Simulation summary

glassy Hf–Nb–Ta–O (15.4 at.% Hf, 11.4 at.% Nb, 4 at.% Ta and 69.2 at.% O) was studied in r²SCAN+rVV10 (remark: a learned potential made the glass), where its isochoric specific heat capacity from harmonic phonons at 500 K equals 0.392 J/(g K) and its isochoric specific heat capacity from harmonic phonons at 600 K equals 0.406 J/(g K).
glassy GeAsTe (atomic ratio Ge:As:Te = 11:40:49) was studied in r²SCAN+rVV10 (remark: a learned potential made the glass), where its material density equals 5.27 g/cm3.
Within r²SCAN+rVV10, glassy Zr–Ti–Nb–O (13.9 at.% Zr, 12.3 at.% Ti, 6.1 at.% Nb and 67.7 at.% O) (remark: a learned potential made the glass) is found to have a mean Born effective charge of niobium of 6.05 e, a mean Born effective charge of oxygen of -2.61 e, a mean Born effective charge of titanium of 5.06 e and a mean Born effective charge of zirconium of 5.52 e.
Within r²SCAN+rVV10, amorphous Ta50Bi30Al12Nb8 oxide (remark: a learned potential made the glass) is found to have a κ_min (Cahill-Pohl, 300 K) of 0.67 W m⁻¹ K⁻¹, a high-temperature limit of the Cahill-Pohl minimum thermal conductivity of 0.71 W m⁻¹ K⁻¹, a longitudinal speed of sound of 3.66 km s⁻¹ and a shear sound velocity of 1.95 km s⁻¹.
Within r²SCAN+rVV10, glassy Hf–Y–O (29.6 at.% Hf, 4.4 at.% Y and 65.9 at.% O) (remark: a learned potential made the glass) is found to have a material density of 9.056 g/cm3, a Young's modulus E of 157.833 GPa, a ⟨CN_cation⟩ of 6.527, an average bond length of 2.136 angstrom and a ΔEf of -3.758 eV per atom.
Interstitial hydrogen in glassy Al₂HfO₅ (site-to-site average) was studied in HSE06 (remark: this method missed its lab check; a learned potential made the glass; only 2 of 12 sites gave a value), where its vertical trap level above the valence band edge for q = 0 → -1 equals 5.14 eV and its vertical charge transition level below the CBM, charge 0 to -1 equals 0.57 eV.
Within r²SCAN+rVV10, amorphous Si69Ge31 oxide (remark: a learned potential made the glass) is found to have a material density of 2.696 g/cm3, a Young's modulus E of 58.840 GPa, a ⟨CN_cation⟩ of 4.010, an average bond length of 1.660 angstrom and a ΔEf of -2.579 eV per atom.
a-CoTa (atomic ratio Co:Ta = 89:11) was studied in r2SCAN (remark: a learned potential made the glass; some cells are partly ordered), where its material density equals 10.3 g/cm3.
amorphous Zn41In38Sn21 oxide was studied in r²SCAN+rVV10 (remark: a learned potential made the glass), where its κ_min (Cahill-Pohl, 300 K) equals 0.92 W m⁻¹ K⁻¹, its high-temperature limit of the Cahill-Pohl minimum thermal conductivity equals 1.0 W m⁻¹ K⁻¹, its longitudinal speed of sound equals 5.07 km s⁻¹ and its shear sound velocity equals 2.48 km s⁻¹.
glassy InAsS (atomic ratio In:As:S = 18:44:38) was studied in r²SCAN+rVV10 (remark: a learned potential made the glass; this method failed its lab check; its conductivities tend to be low), where its vibrational thermal conductivity at 100 K in the Allen–Feldman model equals 0.180 W m⁻¹ K⁻¹, its vibrational thermal conductivity at 150 K in the Allen–Feldman model equals 0.200 W m⁻¹ K⁻¹, its vibrational thermal conductivity at 200 K in the Allen–Feldman model equals 0.209 W m⁻¹ K⁻¹, its vibrational thermal conductivity at 250 K in the Allen–Feldman model equals 0.214 W m⁻¹ K⁻¹, its vibrational thermal conductivity at 400 K in the Allen–Feldman model equals 0.220 W m⁻¹ K⁻¹ and its vibrational thermal conductivity at 500 K in the Allen–Feldman model equals 0.222 W m⁻¹ K⁻¹.
amorphous Ge44As20Te36 was studied in r²SCAN with HSE06's shift (remark: a learned potential made the glass), where its refractive index n at λ = 1550 nm equals 4.519.
Within r²SCAN+rVV10, glassy Hf–Al–O (29.1 at.% Hf, 5.1 at.% Al and 65.8 at.% O) (remark: a learned potential made the glass) is found to have a κ_min (Cahill-Pohl, 300 K) of 0.97 W m⁻¹ K⁻¹, a high-temperature limit of the Cahill-Pohl minimum thermal conductivity of 1.1 W m⁻¹ K⁻¹, a longitudinal speed of sound of 5.01 km s⁻¹ and a shear sound velocity of 2.63 km s⁻¹.